DFT-r2SCAN predicts that Ru substituting for Si at the Σ5 (310)[001] symmetric tilt grain boundary in fluorite NiSi2 (1 solute atom per 0.92 nm²) (remark: not checked against measurements) has a min E_seg vs. substitutional solute in bulk NiSi2 (E_seg < 0: segregation favored) of -0.44 eV.
DFT-r2SCAN gives P on a Si site at the Si-terminated NiSi2(111)/Ti-terminated TiN(111) coincidence interface (solute replacing Si, d = 1.0 Å from the interface plane, solute density 1/0.88 nm⁻², coincidence cell 7:12, twist 10.9°, ε(TiN) = -2.8%, -2.8%) (remark: not checked against measurements; an idealized interface, with no sites tried inside the TiN) an energy of the segregated solute minus that of the solute on a substitutional site in bulk NiSi2 of -0.47 eV.